First-principles data

Sc4Sb3Se (#65)
functional: MACE-MPA-0 (machine-learned potential)
E_f: -1.10 eV atom⁻¹

Ti-Au compound TiAu2 (#139)
functional: RPA@PBEsol
remark: doubtful: it includes the strain energy of another functional's geometry
E_f: -0.47 eV atom⁻¹

sodium gallium indium chloride (NaGaIn2Cl6) (#148)
functional: DFT (LDA)
E_f: -1.26 eV atom⁻¹

strontium ruthenium phosphide (SrRu2P2) (#139)
functional: DFT-PBEsol
E_f: -0.96 eV atom⁻¹

lanthanum iron antimonide (La3FeSb) (#99)
functional: N12
E_f: -0.52 eV atom⁻¹

InBSb2 (#115)
functional: DFT (LDA)
E_f: 0.38 eV atom⁻¹

silver copper vanadium selenide (AgCu2VSe4) (#111)
functional: DFT-r2SCAN
E_f: -0.52 eV atom⁻¹

rubidium chromium chloride (Rb2CrCl4) (#139)
functional: DFT-PBEsol
E_f: -1.60 eV atom⁻¹

NaLiBe2Bi2 (P-3m1)
functional: DFT-PBEsol
E_f: -0.04 eV atom⁻¹

MgTa2Sn (P4/mmm)
functional: DFT-HSE06
remark: doubtful: it includes the strain energy of another functional's geometry
E_f: 0.09 eV atom⁻¹

La-Y-Cu compound LaY2Cu (#123)
functional: DFT (LDA)
remark: doubtful: it relaxed to a cell whose proportions differ from the given one's by over 8%
E_f: -0.09 eV atom⁻¹

SrCuGe2 (R-3m)
functional: DFT-PBEsol
E_f: -0.38 eV atom⁻¹

scandium indium gallium nitride (Sc2InGaN4) (#10)
functional: DFT-r2SCAN
E_f: -1.08 eV atom⁻¹

InGe2SbSe5 (#156)
functional: DFT-r2SCAN
remark: doubtful: it includes the strain energy of another functional's geometry
E_f: -0.30 eV atom⁻¹

Pd-Ni compound PdNi5 (#65)
functional: MACE-MPA-0 (machine-learned potential)
E_f: 0.03 eV atom⁻¹

YCuAl (P-62m)
functional: SevenNet-0 (machine-learned potential)
E_f: -0.47 eV atom⁻¹